Q: What does DFT-PBEsol give for HfNF(110) surface [F-43m] (16.3 Å slab)?
A: The mean distance to the closest neighbouring atom is 2.155 Å, the slab thickness between the outermost nuclei is 15.33 Å and the shortest nearest-neighbor distance is 2.027 Å.